| Formula | Symmetry | Theory | Result | experiment |
|---|---|---|---|---|
| BiSbPo₃ | R3m | HSE06 | calculated direct band gap 0.05 eV; calculated SOC-corrected band gap 0.00 eV | - |
| CaFeAs2O7 | P21/c | HSE06 | calculated direct band gap 2.73 eV | - |
| SiP₂O₇ | P1̄ | HSE06 | calculated direct band gap 8.07 eV; calculated SOC-corrected band gap 8.03 eV | - |
| PdZrSe₂ | P2₁/c | r2SCAN+rVV10 | calculated direct band gap 0.26 eV | - |
| RbTl₃Cr₂Cl₉ | P3̄m1 | HSE06 | calculated direct band gap 0.50 eV; calculated SOC-corrected band gap 0.50 eV | - |
| Tl₂MnBr₅ | Cm | HSE06 | calculated direct band gap 1.33 eV; calculated SOC-corrected band gap 1.16 eV | - |
| C2H4Cl2 | Pnma | HSE06 | calculated direct band gap 6.87 eV; calculated SOC-corrected band gap 6.86 eV | - |
| HfO2 | Pca21 | GW (G0W0@r2SCAN) | calculated direct band gap 6.79 eV; Z(VBM) 0.78; spectral weight of the quasiparticle peak at the CBM 0.83; calculated SOC-corrected band gap 6.47 eV; calculated spin-orbit-corrected direct band-gap energy 6.76 eV | HfO2 (phase not stated): smallest direct gap 5.9 eV, band gap 5.6 eV (approximate, gate dielectric) |